- InAl8 in I4/mmm, (100) surface, 17.6 Å film: SevenNet-0 (machine-learned potential) surface energy per unit area 0.55 J m-2
- AuGa in P63/mmc, (11-20) surface, 9.6 Å film: vdW-DF3-opt1 (remark: doubtful: it includes the strain energy of another functional's geometry) surface energy per unit area 1.00 J m-2
- CsRbPdSe2 in Imm2, (010) surface, 19.0 Å film: LDA (remark: doubtful: it includes the strain energy of another functional's geometry) surface energy per unit area 0.43 J m-2
- Ti3Ir2Pt in P4/mmm, (101) surface plane, 11.1 Å thick film: rev-vdW-DF2 (remark: doubtful: it includes the strain energy of another functional's geometry) surface energy per unit area 2.60 J m-2
- TaAl in I41/amd, (001) surface plane, 10.7 Å thick film: PET-OMAD-S (machine-learned potential) surface energy per unit area 1.98 J m-2
- CsBH4 in F-43m, (001) surface plane, 10.8 Å thick film: r²SCAN surface energy per unit area 0.10 J m-2
- MgTiAu4 in P4/mmm, (110) surface plane, 9.6 Å thick film: HSE06 (remark: doubtful: it includes the strain energy of another functional's geometry) surface energy per unit area 1.10 J m-2
- Sc6FeZn5 in Immm, (001) surface plane, 6.9 Å thick film: GGA-PBEsol surface energy per unit area 1.44 J m-2
- CaCuAs in P-6m2, (11-20) surface plane, 8.1 Å thick film: mBEEF (remark: doubtful: it includes the strain energy of another functional's geometry) surface energy per unit area 0.96 J m-2
- YWO4 in C2/c, (010) surface plane, 5.5 Å thick film: HSE06 (remark: doubtful: it includes the strain energy of another functional's geometry) surface energy per unit area 0.74 J m-2
- CaAgSb in Pnma, (010) surface plane, 9.1 Å thick film: r²SCAN (remark: doubtful: it includes the strain energy of another functional's geometry) surface energy per unit area 0.78 J m-2
- BaSO4 in Pnma, (100) surface, 4.4 Å film: GGA-PBEsol surface energy per unit area 0.38 J m-2